DFT results

When TiScSi (No. 129) is calculated with vdW-DF-cx, the lowest optical phonon at the zone centre (negative if imaginary) is 163.6 cm⁻¹.
When a neutral Zn vacancy (site 1 of 2) in Ca5AuZn4 (P4/mmm) (40-atom cell, from the pure elements) is calculated with HSE06 (remark: doubtful: it includes the strain energy of another functional's geometry), the defect formation energy is 0.7 eV.